PW6B95-D3(BJ)//ωB97X-D3(BJ) run on reactant complex of the gas-phase ligand exchange Rh(acac)(cod) + Al(CH3)3 → Rh(CH3)(cod) + Al(acac)(CH3)2, singlet; acac: acetylacetonate, cod: 1,5-cyclooctadiene (remark: not checked against measurements) finished: ΔH(298 K) relative to separated reactants = -70.2 kJ/mol
PW6B95-D3(BJ)//ωB97X-D3(BJ) run on the reactant complex of the gas-phase protolysis MoO2Cl2 + HCOOH → MoO2(HCOO)Cl + HCl, singlet (remark: not checked against measurements) finished: ΔH(298 K) relative to separated reactants = -35.6 kJ/mol